At the DFT (r2SCAN) level, NdFe2Si2 (I4/mmm, no. 139) shows a mean Bader charge (Nd) of 1.49 e, a mean Bader charge (Fe) of 0.08 e and a mean Bader charge (Si) of -0.82 e.
At the DFT (r2SCAN) level, Bi2MgRuO6 (P2_1/c, no. 14) shows a volume of 12.4 Å³/atom.
At the DFT (r2SCAN) level, Ti6C2O2N (C2/m, no. 12) shows a shear modulus of 129 GPa, a Young's modulus of 324 GPa, a Poisson ratio of 0.25, a density of 5.08 g/cm³, a hydrostatic bulk modulus of 217 GPa and a universal anisotropy index of 0.05.
According to DFT (r2SCAN), MgIrSb (F-43m, no. 216) has a reflectance (450 nm) of 50 %, a reflectance (550 nm) of 47 %, a reflectance (633 nm) of 45 % and a reflectance (650 nm) of 47 %.